First-principles data

Within DFT (r2SCAN), the (111) surface plane of Rh<sub>2</sub>CdO<sub>4</sub> (Fd-3m) (a half layer of Rh termination above Cd, from the bulk band edges) is found to have a conduction band minimum below the vacuum level of 2.8 eV.

The (11-20) surface plane of VGaInF<sub>6</sub> (P312) (F termination above F, F and InGaV, from the bulk band edges) was studied in r²SCAN+U, where its conduction band minimum below the vacuum level equals 2.5 eV.

The (10-10) surface plane of hexagonal Be<sub>3</sub>N<sub>2</sub> (Be<sub>2</sub>N termination above Be<sub>2</sub>N<sub>2</sub>, from the bulk band edges) was studied in hybrid DFT (HSE06), where its conduction band minimum below the vacuum level equals 1.1 eV.

The (101) surface plane of ordered CdSn<sub>0.5</sub>Si<sub>0.5</sub>As<sub>2</sub> (I-4) (Cd termination above As and Sn, from the bulk band edges) was studied in hybrid DFT (HSE06), where its conduction band minimum below the vacuum level equals 4.2 eV.